Computed values

rhombohedral Sc3GaO6 (R3) by SevenNet-0+D3(BJ) (machine-learned potential) -> energy of formation -3.21 eV per atom
NaSi2N3 (Cmc21) by r2SCAN+D3(BJ) -> energy of formation -1.33 eV per atom
CuSnO2 (P4mm) by PBE+D3(BJ) -> energy of formation -0.82 eV per atom
orthorhombic Fe4CoPt2Ni (Amm2) by WC (remark: doubtful: it includes the strain energy of another functional's geometry) -> energy of formation -0.10 eV per atom
rhombohedral ZrNbC2 (R-3m) by DFT-PBE -> energy of formation -0.82 eV per atom
monoclinic MoSeTe (P21/m) by PET-MAD-S 1.6 (machine-learned potential) (remark: doubtful: it includes the strain energy of another functional's geometry) -> energy of formation -0.50 eV per atom
orthorhombic ZrGe2O6 (C222) by DFT-PBE -> energy of formation -2.10 eV per atom
K2PdAs2 (Cmcm) by PET-OMat-S (machine-learned potential) -> energy of formation -0.49 eV per atom